Calculated properties

## Cu₆Zn₆Al [I4/mmm], (001)-oriented surface
DFT (r2SCAN) results
surface formation energy: 1.2 J m⁻²

## Pt2Ga [Fm-3m], (110) surface
DFT (r2SCAN) results
surface formation energy: 1.6 J m⁻²

## argentic oxide [C2/c], (31-1)-oriented surface
DFT (PBEsol) results
surface formation energy: 0.7 J m⁻²

## Sm3Bi7 [Immm], (010) surface
r2SCAN+rVV10 results
surface formation energy: 0.7 J m⁻²

## L10 NiPt, (101)-oriented surface
DFT (r2SCAN) results
surface formation energy: 1.8 J m⁻²

## LiCuSi [Pnma], (100) surface
DFT (r2SCAN) results
remark: perhaps lowered by a distortion
surface formation energy: 0.9 J m⁻²

## BaSr3OTe3 [P4/nmm], (112) surface
DFT (r2SCAN) results
remark: perhaps lowered by a distortion
surface formation energy: 0.4 J m⁻²

## Li₂Al₄NbVN₈ [P2₁], (10-3)-oriented surface
DFT (r2SCAN) results
remark: perhaps lowered by a distortion
surface formation energy: 1.9 J m⁻²

## FeSn2SbO8 [Immm], (130) surface
r2SCAN+U results
remark: may be polar
surface formation energy: 1.5 J m⁻²

## CaIn4Pb5 [P4/mmm], (100) surface
DFT (r2SCAN) results
surface formation energy: 0.4 J m⁻²

## MoTc₄Si₃ [C2/m], (011)-oriented surface
DFT (r2SCAN) results
surface formation energy: 2.2 J m⁻²

## YZr2N3 [I4/mmm], (110) surface
DFT (r2SCAN) results
surface formation energy: 1.3 J m⁻²

## SrPb₄Se₅ [I4/m], (001)-oriented surface
r2SCAN+rVV10 results
surface formation energy: 0.4 J m⁻²

## zinc(II) bromide [Ibam], (120)-oriented surface
r2SCAN+rVV10 results
surface formation energy: 0.1 J m⁻²

## V₆IrSi [P-4m2], (201)-oriented surface
DFT (r2SCAN) results
surface formation energy: 3.0 J m⁻²

## Ni₂Ir₂Pt [I4/mmm], (107)-oriented surface, no spin
DFT (PBEsol) results
surface formation energy: 2.5 J m⁻²